First-principles data

Q: What does BEEF-vdW + harmonic transition-state theory on rescaled rev-vdW-DF2 geometries and vibrations give for inward diffusion of F at the Mo(111) surface (the most weakly bound atom of an adsorbed layer of 5.8 F atoms/nm² (3 per cell), with the others left on the surface, from its most stable site up to 2.15 Å deep to that 2.15 to 4.3 Å deep) (remark: not checked against measurements)?
A: The log10 of the rate constant in s⁻¹ (200 °C) is 9.1, the log10 of the rate constant in s⁻¹ (300 °C) is 9.7 and the log10 of the rate constant in s⁻¹ (400 °C) is 10.1.